First-principles data

Compound; Symmetry; Functional; Result
W3B; Cmcm, #63; DFT-r2SCAN; nearest neighbours (W–B) 2.30 Å
Ti3Ni12Sn; P4/mmm, #123; DFT-r2SCAN; "nearest neighbours (Ti–Ni) 2.50 Å; nearest neighbours (Ni–Ni) 2.51 Å; nearest neighbours (Ni–Sn) 2.55 Å"
C12H12N2O3S; P-1, #2; r²SCAN+rVV10; "nearest neighbours (C–H) 1.08 Å; nearest neighbours (O–N) 1.22 Å; nearest neighbours (C–N) 1.29 Å; nearest neighbours (C–C) 1.36 Å; nearest neighbours (C–O) 1.36 Å; nearest neighbours (C–S) 1.74 Å"
Zr6NiSn2; P-62m, #189; DFT-r2SCAN; "nearest neighbours (Zr–Ni) 2.62 Å; nearest neighbours (Zr–Sn) 3.01 Å"
NaNi2AtO6; R3, #146; r²SCAN+U; "nearest neighbours (At–O) 2.01 Å; nearest neighbours (Ni–O) 2.01 Å; nearest neighbours (Na–O) 2.23 Å"
Au4GaGe; P2/m, #10; DFT-r2SCAN; "nearest neighbours (Au–Ga) 2.65 Å; nearest neighbours (Au–Ge) 2.69 Å"
CsK2InCl6; R3; r²SCAN+rVV10; "nearest neighbours (In–Cl) 2.53 Å; nearest neighbours (K–Cl) 3.03 Å; nearest neighbours (Cs–Cl) 3.29 Å"
BaIr4Ga6; P-6m2, #187; DFT-r2SCAN; "nearest neighbours (Ir–Ga) 2.55 Å; nearest neighbours (Ba–Ga) 3.23 Å"
monoclinic Rb2MoO4; -; DFT-r2SCAN; "nearest neighbours (Mo–O) 1.77 Å; nearest neighbours (Rb–O) 2.83 Å"
Ba2PoI2; P-3m1, #164; r²SCAN+rVV10; "nearest neighbours (Ba–I) 3.43 Å; nearest neighbours (Ba–Po) 3.61 Å"
Fe4Co8Ga3Si; R-3m; DFT-r2SCAN; "nearest neighbours (Co–Si) 2.37 Å; nearest neighbours (Fe–Co) 2.40 Å; nearest neighbours (Co–Ga) 2.45 Å"
BaSrPBr; R3m, #160; r²SCAN+rVV10; "nearest neighbours (Sr–P) 3.03 Å; nearest neighbours (Ba–P) 3.13 Å; nearest neighbours (Sr–Br) 3.34 Å"
Pd4InSb12; Im-3, #204; r²SCAN+rVV10; "nearest neighbours (Pd–Sb) 2.70 Å; nearest neighbours (In–Sb) 3.58 Å"
Hf3Ti2Pt3; P63/mcm, #193; DFT-r2SCAN; "nearest neighbours (Ti–Ti) 2.56 Å; nearest neighbours (Ti–Pt) 2.77 Å; nearest neighbours (Hf–Pt) 2.81 Å"
TaVB4; P6/mmm, #191; DFT-r2SCAN; "nearest neighbours (B–B) 1.76 Å; nearest neighbours (V–B) 2.32 Å; nearest neighbours (Ta–B) 2.42 Å"
Na2CuAuTe2; P-6m2; r²SCAN+rVV10; "nearest neighbours (Au–Te) 2.62 Å; nearest neighbours (Cu–Te) 2.62 Å; nearest neighbours (Na–Cu) 3.33 Å"
ordered Sr2CuW0.8Mo0.2O6; I4/m, #87; DFT-r2SCAN; "nearest neighbours (Mo–O) 1.92 Å; nearest neighbours (W–O) 1.92 Å; nearest neighbours (Cu–O) 1.96 Å; nearest neighbours (Sr–O) 2.63 Å"
Sr4Ag; Pm-3m, #221; DFT-r2SCAN; "nearest neighbours (Sr–Ag) 3.15 Å; nearest neighbours (Sr–Sr) 4.45 Å"
SrTi2Bi2O; P4/mmm; DFT-r2SCAN; "nearest neighbours (Ti–O) 2.05 Å; nearest neighbours (Ti–Bi) 2.96 Å; nearest neighbours (Sr–Bi) 3.52 Å"
KBC4O8; Cmcm; DFT-r2SCAN; "nearest neighbours (C–O) 1.20 Å; nearest neighbours (B–O) 1.47 Å; nearest neighbours (K–O) 2.75 Å"
Cs2B12Cl12; Fm-3; r²SCAN+rVV10; "nearest neighbours (B–B) 1.77 Å; nearest neighbours (B–Cl) 1.79 Å; nearest neighbours (Cs–Cl) 3.77 Å"
InHf5S8; C2/m, #12; DFT-r2SCAN; "nearest neighbours (Hf–S) 2.52 Å; nearest neighbours (In–S) 3.47 Å"
SeS; C2, #5; r²SCAN+rVV10; "nearest neighbours (S–S) 1.97 Å; nearest neighbours (Se–Se) 2.26 Å"
Nb2WSe4S2; R3m, #160; r²SCAN+rVV10; "nearest neighbours (W–S) 2.45 Å; nearest neighbours (Nb–Se) 2.58 Å"